transition-state theory on r2SCAN+rVV10 run on a-SiO2 slab with 4.1 surface OH per nm², reaction O-H* + Ti(NMe2)4 → O-Ti(NMe2)3* + HNMe2 (Ti(NMe2)4 = tetrakis(dimethylamido)titanium) at a full inhibitor layer of acetic acid (bound by AcOH + OH* → C2H3O2* + H2O; 3.4 per nm²), less one molecule per cell,, supercell area 1.45 nm², p_gas = 10 Pa (remark: not checked against measurements; from a constrained structure, not a true saddle; one patch of a glass that a learned potential made; the slab has a lower form; with estimated vibrations) finished: Arrhenius activation energy of the reaction from the adsorbed state (250 °C) = 0.03 eV, log10 of the prefactor of the reaction from the adsorbed state in s⁻¹ (250 °C) = 9.8, log10 of the rate constant of the reaction from the adsorbed state in s⁻¹ (250 °C) = 9.5, log10 of the reverse rate constant in s⁻¹ (250 °C) = 4.1, log10 of the reaction probability per collision (250 °C) = -2.6
transition-state theory on HSE06-D3(BJ)//r2SCAN+rVV10 run on a-Al2O3 slab with 7.2 surface OH per nm², reaction [C2H3O2]* + Mo(cht)(CO)3 → [C2H3O2]Mo(cht)(CO)2* + CO (Mo(cht)(CO)3 = tricarbonyl(cycloheptatriene)molybdenum) at a full inhibitor layer of acetic acid (bound by AcOH + OH* → C2H3O2* + H2O; 5.4 per nm²), supercell area 1.11 nm², p_gas = 10 Pa (remark: not checked against measurements; an unconfirmed saddle; one patch of a glass that a learned potential made; the reference layer relaxed to a lower form; the slab has a lower form; with estimated vibrations) finished: Arrhenius activation energy of the reaction from the adsorbed state (250 °C) = 1.73 eV, log10 of the rate constant of the reaction from the adsorbed state in s⁻¹ (250 °C) = -3.3, log10 of the reverse rate constant in s⁻¹ (250 °C) = 7.7, log10 of the reaction probability per collision (250 °C) = -15.4
transition-state theory on optB88-vdW//r2SCAN+rVV10 run on a-Si3N4 with 4.3 NH2/nm² and 4.3 NH/nm², reaction [C5H7O2]* + HfCp2Me2 → Me* + [C5H7O2]Hf(C5H5)2Me (HfCp2Me2 = bis(cyclopentadienyl)dimethylhafnium) at a full inhibitor layer of acetylacetone (enol) (bound by Hacac + NH2* → C5H7O2* + NH3; 3.4 per nm²), supercell area 1.16 nm², p_gas = 10 Pa (remark: not checked against measurements; from a constrained structure, not a true saddle; its edge-sharing tetrahedra may be unusually reactive; one patch of a glass that a learned potential made; the slab has a lower form; with estimated vibrations) finished: Arrhenius activation energy of the reaction from the adsorbed state (250 °C) = 5.18 eV, log10 of the rate constant of the reaction from the adsorbed state in s⁻¹ (250 °C) = -38.9, log10 of the reaction probability per collision (250 °C) = -49.0